First-principles data

r2SCAN+rVV10 run on In₂BiTe₄ (I4/m), (111) surface plane finished: surface energy = 0.34 J/m²
r2SCAN run on LuYCo4 (F-43m) finished: theoretical band gap = 0.00 eV
r2SCAN run on Tc₇H (R3̄) finished: magnetic moment = 0.00 μB per atom
r2SCAN+D4 run on SiSe (Cmc2₁) finished: bulk modulus = 28 GPa
HSE06 run on Al₃AgAs₂Te₂ (P4̄m2) finished: theoretical least direct gap = 1.64 eV
r2SCAN run on GaZnGeN₃ (P2₁), temperature: 300, grain: 1000 finished: lattice thermal conductivity in its best direction at 300 K by the Boltzmann equation in r2SCAN = 78.89 W/(m K), mean lattice thermal conductivity with one isotope of each element at 300 K by the Boltzmann equation in r2SCAN = 81.48 W/(m K), share of the heat-carrying phonons' scattering that is by four-phonon collisions at 300 K by the Boltzmann equation in r2SCAN = 3.5 %, free path beyond which half of the heat is carried at 300 K by the Boltzmann equation in r2SCAN = 552.8 nm, lattice thermal conductivity along a at 300 K by the Boltzmann equation in r2SCAN = 72.71 W/(m K), lattice thermal conductivity along b at 300 K by the Boltzmann equation in r2SCAN = 78.89 W/(m K)
r2SCAN+rVV10 run on TaTiSrTl₅Se₈ (P2) finished: volume = 29.8 Å³ per atom
HSE06 run on MgZnSe2 (Pmn21) finished: highest vibration at Γ, without the longitudinal shift, in HSE06 = 308 cm⁻¹, strength of the strongest infrared line in HSE06 = 200 km/mol per formula unit, strength per volume of all the infrared lines in HSE06 = 9.53 km/mol per Å³, share of the strongest infrared line in the strength of all, in HSE06 = 21 %, frequency of the strongest infrared line in HSE06 = 282 cm⁻¹
r2SCAN run on Ru₃MoB₄ (P6̄m2) finished: formation energy = -0.28 eV per atom
r2SCAN with independent particles and HSE06's gap, at long wavelengths run on CdCu₂GeTe₂Se₂ (C2) finished: long-wave birefringence by independent particles = 0.181, long-wave refractive index by independent particles = 3.18
r2SCAN run on Mg2CuGa4 (P4/mmm) finished: density = 5.44 g/cm³, energy above competing phases = 114 meV/atom, cohesive energy = 2.72 eV/atom, states at Fermi level = 0.28 per eV per atom
r2SCAN run on Ga₃ScH (Pm3̄m) finished: formation energy = -0.13 eV per atom
HSE06 run on CuInS2 (Pmc21), temperature: 300 finished: lattice thermal conductivity in its best direction at 300 K by the Boltzmann equation in HSE06 = 9.62 W/(m K), mean lattice thermal conductivity with one isotope of each element at 300 K by the Boltzmann equation in HSE06 = 8.80 W/(m K), share of the heat-carrying phonons' scattering that is by four-phonon collisions in HSE06 at 300 K = 21 %, free path beyond which half of the heat is carried at 300 K by the Boltzmann equation in HSE06 = 250.2 nm, lattice thermal conductivity along a at 300 K by the Boltzmann equation in HSE06 = 9.62 W/(m K), lattice thermal conductivity along b at 300 K by the Boltzmann equation in HSE06 = 7.43 W/(m K); vs experiment: CuInS2 (chalcopyrite, I-42d): thermal conductivity 0.037 W/(cm K), or 3.7 W/(m K)
r2SCAN run on Sn₃MgCaO₈ (P6₃mc) finished: bulk modulus = 118 GPa
r2SCANh run on In₄ZnMgGe₂N₈ (P1) finished: formation energy = -0.31 eV per atom
r2SCAN run on V₂NaCsO₆ (C2/c) finished: volume = 16.7 Å³ per atom
linear response in r2SCAN run on Sr2AgO3 (Immm), spin-orbit: if heavy finished: electron-phonon coupling λ = 0.20
r2SCAN run on Ta6Nb4O7 (P4/mmm) finished: density = 11.54 g/cm³, energy above competing phases = 42 meV/atom, cohesive energy = 7.27 eV/atom, states at Fermi level = 0.33 per eV per atom
r2SCAN+rVV10 run on Al₆(C₃H₈N₆)F₂₀·2H₂O (Fmm2) finished: density = 2.57 g/cm³, cohesive energy = 4.84 eV/atom
r2SCAN+U run on NiZn₃O₄ (Cm) finished: density = 5.61 g/cm³, energy above competing phases = 98 meV/atom
r2SCAN+rVV10 run on PoTe (P3̄m1), (0001) surface plane finished: ionization energy = 5.42 eV
r2SCAN run on PbTlO₃ (R3̄) finished: density = 10.06 g/cm³, energy above competing phases = 109 meV/atom, cohesive energy = 3.52 eV/atom, states at Fermi level = 0.48 per eV per atom
r2SCAN+rVV10 run on Al₄AsP₃ (Amm2) finished: volume = 21.0 Å³ per atom
HSE06 run on Sc2TiO5 (Cmcm) finished: theoretical band gap = 4.93 eV